Calculated properties

wurtzite-type AlN(0001) capacitor with O-terminated RuO₂(101) electrodes at zero bias, 8 cation planes thick, rutile RuO2 strained to fit the film, single domain, polarized from bottom to top, with one N vacancy in the outermost layer at the top interface, one per 50 Å², neutral cell
functional: RPBE on r²SCAN+rVV10 geometries
remark: not checked against measurements; an electrode reconstructed
energy of vacancy formation (uncorrected, N₂ reservoir at 0 K): 3.27 eV

hydroxylated monoclinic ZrO2(-111), with 4.5 bridging OH per nm², Cl atom (bonded to Al, and to Zr of the surface; accepting an H bond from O) of intact adsorbed AlMe2Cl, coverage 0.75 per nm²
functional: r²SCAN on r²SCAN+rVV10 geometries
remark: partly dissociated, with a bond stretched by over 18%; a bond of the surface opens
ground-state q_Bader(Cl): -0.78 e
q_Bader(Cl) with the core hole (hole charge included): -0.02 e
extra electrons in the adsorbate's Bader volumes with the core hole relative to the ground state (overestimate of charge transfer): 0.19